Calculated properties

Crystal; Theory; Remark; Electron injection barrier [eV]; Hole injection barrier [eV]
tetragonal Pd₄S(001) on top of HfO₂(010) (Pbca); r2SCAN+rVV10 with HSE06 band edges; this method failed a lab check: a barrier's change between two metals on one substrate; 2.14; 3.87